Computed values

[r²SCAN] TiP2S6 in Fdd2: mh* (harmonic average over directions) = 1.476 m0
[r²SCAN] Ti₂ZrHf₂O₁₀ in R3m: theoretical band gap = 2.12 eV
[PBEsol] AlInPSb in Pmm2, uniaxially strained by -2% along [001]: theoretical band gap = 0.34 eV
[optB88-vdW] Ga₂In₄P₅As in Pm, (100) biaxial strain, ε = +1%: theoretical minimum vertical band gap = 0.167 eV
[LDA] GaIn₂PSb₂ in Imm2 (remark: doubtful: it includes the strain energy of another functional's geometry): formation energy per atom = -0.10 eV per atom
[PET-OMat-S (machine-learned potential)] RbSr2AsBr2 in P-6m2: lowest optical phonon frequency at Γ (imaginary shown as negative) = 37.17 cm-1
[PBEsol] HfFe₂PbO₆ in R32: net magnetization = 0.60 Bohr magnetons per atom
[PBE] Ni₂CoRuSi₈ in Cmmm, under an applied pressure of 8 GPa: longest Si–X distance (X = first-shell neighbor) = 2.897 angstrom, volume change = -4.554 %
[GLLB-SC] Si2GeN4 in P21/m, +2% uniaxial strain along [100]: theoretical band gap = 5.91 eV
[PBE] YSc5In2N8 in R3m: average electron effective mass = 0.46 m0
[PBE] InAlScYN₄ in Cm: volume = 12.3 Å³/atom
[r²SCAN] CdSnGe₂N₄ in Cm, using the SnZnGe₂N₄ cell parameters: ⟨dNN⟩ = 1.931 angstrom, average Cd-site bond length (3 nearest neighbors) = 2.352 angstrom
[r²SCAN] Sn₂NaAs₂ in R-3m, (0001) biaxial strain, ε = -1.5%: DOS near EF (about ±0.2 eV) = 0.270 states/eV per atom, E(ε) − E(0) = 4.578 meV atom⁻¹, average in-plane normal stress (+ tensile, − compressive) = -1.917 GPa
[SevenNet-l3i5 (machine-learned potential)] GeHfO4 in Cmmm, -0.8% uniaxial strain along [001] (remark: without LO-TO splitting): maximum zone-center phonon frequency (no LO-TO splitting) = 759 cm-1
[PBEsol] CuCo₂ in I4/mcm: volume = 11.3 Å³/atom
[SevenNet-l3i5 (machine-learned potential)] CoRh in P-6m2, (10-10) biaxial strain, ε = -1.2%: E(ε) − E(0) = 3.725 meV atom⁻¹, average in-plane normal stress (+ tensile, − compressive) = -4.064 GPa